First-principles data

gaseous BH3(NHMe2)⁺ (doublet, cation of: (dimethylamine)trihydridoboron) was studied in ωB97X-D3(BJ), where its widest angle at boron between B–H and B–N bonds equals 119 °.